* Pca2_1 Hf0.5Zr0.5O2 (011) slab in vacuum (8 cation layers), polar axis c, Hf and Zr in alternate planes, with 1 × (O replaced by N on the positive face and O replaced by F on the negative face) per 37 Å² cell: PBEsol on r2SCAN+rVV10 geometries (remark: not checked against measurements; the bare film is only metastable) energy change from the bare film (per pair of charges put on the faces, taking up HF and NH3 and giving off H2O, negative if favorable) 0.014 eV